First-principles data

PBEsol ΔSCF on r2SCAN+rVV10 geometries predicts that a C atom (bonded to 3 H and C; one of 12 alike) of intact adsorbed Hf(OtBu)4 on amorphous Al2O3 with a surface OH density of 7.2 nm⁻² (areal coverage of 0.45 per square nanometer) (remark: its lab check passed, but had no case like this; one small patch, and a learned potential made the glass; the surface is metastable, as it has a lower form; partly dissociated, with a bond stretched by over 18%; a bond of the surface opens) has a C 1s BE (vs. E_vac of the adsorbate-free surface, one-point calibration to experiment) of 289.51 eV.
PBEsol ΔSCF on r2SCAN+rVV10 geometries gives a C atom (in CH3; bonded to 3 H, and to O of the surface) of reacted GaMe3 (split into C2H6Ga (on O) and CH3O (with O from the slab, with no bond to the surface)) on bare Cu2O(111) surface (areal coverage of 0.81 per square nanometer) (remark: its lab check passed, but had no case like this; another termination may be more stable; the surface is metastable, as it has a lower form; includes a rearrangement of the slab; other products may be lower; less sure, as electrons probably drifted into a level that the hole pulls down) a C 1s BE (vs. E_vac of the adsorbate-free surface, one-point calibration to experiment) of 291.03 eV.
PBEsol ΔSCF on r2SCAN+rVV10 geometries predicts that a C atom (in CH3; bonded to 3 H, and to Ge of the surface) of the adsorbed product of the step AlMe3 → AlMe2* + Me* on Ge(100)-p(2×2) (clean, buckled dimers) (areal coverage of 0.78 per square nanometer) (remark: its lab check passed, but had no case like this; the product may have lower forms) has a C 1s BE (vs. E_vac of the adsorbate-free surface, one-point calibration to experiment) of 288.59 eV.
PBEsol ΔSCF on r2SCAN+rVV10 geometries gives a C atom (bonded to 3 H and C) of intact adsorbed RuCpEt(CO)2 on uncovered (111) face of copper (areal coverage of 1.14 per square nanometer) (remark: its lab check passed, but had no case like this) a C 1s binding energy (referenced to the Fermi level, calibrated to one measured line) of 284.29 eV.
PBEsol ΔSCF on r2SCAN+rVV10 geometries gives a C atom (bonded to H, 2 C and Co; one of 5 alike) of intact adsorbed CoCp2 on bare Pnma-NiSi(010) (shortest cell edge along b) (areal coverage of 0.89 per square nanometer) (remark: its lab check passed, but had no case like this; the thin slab distorts; the surface is metastable, as it has a lower form; partly dissociated, with a bond stretched by over 18%; a bond of the surface opens) a C 1s binding energy (referenced to the Fermi level, calibrated to one measured line) of 284.68 eV.
RPBE ΔSCF on r2SCAN+rVV10 geometries predicts that a C atom (bonded to H and 2 C, and to 3 W of the surface) of intact adsorbed Pt(MeCp)Me3 on uncovered (110) face of tungsten (areal coverage of 0.88 per square nanometer) (remark: its lab check passed, but had no case like this; partly dissociated, with a bond stretched by over 18%; at best metastable, as a reacted form is lower) has a C 1s binding energy (referenced to the Fermi level, calibrated to one measured line) of 284.58 eV.
r2SCAN ΔSCF on r2SCAN+rVV10 geometries predicts that a C atom (bonded to O and Mo, and to N of the surface; C-O 1.29 Å, C-Mo 2.20 Å, C-surface N 1.44 Å) of intact adsorbed Mo(CO)6 on bare AlN(10-10) surface (areal coverage of 1.08 per square nanometer) (remark: its lab check passed, but had no case like this; a bond of the surface opens; less sure, as electrons probably drifted into a level that the hole pulls down) has a C 1s BE (vs. E_vac of the adsorbate-free surface, one-point calibration to experiment) of 291.16 eV.
r2SCAN ΔSCF on r2SCAN+rVV10 geometries gives a C atom (bonded to 3 H and O) of intact adsorbed MeOH on hydroxyl-terminated hexagonal La2O3(0001) with a surface OH density of 10.0 nm⁻² (areal coverage of 0.83 per square nanometer) (remark: its lab check passed, but had no case like this; one of several forms of this termination; the surface is metastable, as it has a lower form; a bond of the surface opens; a little less sure, as it converged slowly) a C 1s BE (vs. E_vac of the adsorbate-free surface, one-point calibration to experiment) of 290.49 eV.
RPBE ΔSCF on r2SCAN+rVV10 geometries gives a C atom (bonded to 3 H and C; one of 4 alike) of intact adsorbed Si(OEt)4 on distorted form of the adsorbate-free c-TaN(100) surface (areal coverage of 0.65 per square nanometer) (remark: its lab check passed, but had no case like this; the thin slab distorts; the surface is metastable, as it has a lower form; the slab is probably too thin, so it may be 0.4 eV off; the hole is probably overscreened in this small cell) a C 1s binding energy (referenced to the Fermi level, calibrated to one measured line) of 285.94 eV.
RPBE ΔSCF on r2SCAN+rVV10 geometries gives a C atom (in C5O5W; bonded to O and W; one of 3 alike) of the adsorbed product of the step W(CO)6 → W(CO)5* + CO* on uncovered (0001) face of ruthenium (areal coverage of 0.99 per square nanometer) (remark: its lab check passed, but had no case like this; the product may have lower forms) a C 1s binding energy (referenced to the Fermi level, calibrated to one measured line) of 285.72 eV.
PBEsol ΔSCF on r2SCAN+rVV10 geometries predicts that a C atom (in C2H5; bonded to 3 H and C) of the adsorbed product of the step ZnEt2 → ZnEt* + Et* on bare Pt(111) (coverage 0.94 per nm²) (remark: its lab check passed, but had no case like this; the program warned about the relaxation's electronic state; the product may have lower forms) has a C 1s binding energy (referenced to the Fermi level, calibrated to one measured line) of 283.48 eV.
HSE06 ΔSCF on r2SCAN+rVV10 geometries predicts that a C atom (in C2F3O2; bonded to 3 F and C) of the adsorbed product of the step OH* + CF3COOH → O2CCF3* + H2O on rutile SnO2(110) hydroxylated to 4.7 terminal OH and 4.7 bridging OH per nm² (areal coverage of 0.78 per square nanometer) (remark: its lab check passed, but had no case like this; the product may have lower forms) has a C 1s BE (vs. E_vac of the adsorbate-free surface, one-point calibration to experiment) of 297.52 eV.